PBEsol ΔSCF on r2SCAN+rVV10 geometries predicts that a surface Zn atom (bonded to 3 O, and to C of the adsorbate; 1.1 Å below the adsorbate-free surface's top heavy atom) beside intact adsorbed CO on hydroxylated (0001) surface of wurtzite ZnO with 5.6 bridging OH groups per nm² (surface coverage 0.92 nm⁻²) (remark: the slab has an unscreened polarization field; the slab's own field lowers the top's lines by roughly 0.2 eV against the substrate's; a bond of the surface opens) has a core-level Zn 2p3/2 binding-energy shift (relative to the substrate's own line) of 0.14 eV.